DFT results

| formula | space group | system | method | formation energy [eV] |
|---|---|---|---|---|
| orthorhombic InGaZnO4 (indium gallium zinc oxide) | Imma, No. 74 | neutral Zn antisite on the In site (Zn_In), relative to the pure elements, supercell of 28 atoms | r²SCAN | 2.12 |
| C15 Fe2Hf | - | neutral Hf vacancy (V_Hf), Fe-rich environment, 24 atoms per supercell | GGA-PBE | 2.37 |